Calculated properties

crystal; space group; system; method; calculated smallest valence-to-conduction band gap at the same k-point [eV]
HfSe₂ (hafnium diselenide); -; nanosheet, cell parameters taken from TiSe₂; HSEsol; 1.859
hexagonal ordered AlSe₀.₅S₀.₅; No. 187; cell parameters taken from Ga₂SeS; PBE+D3(BJ); 2.036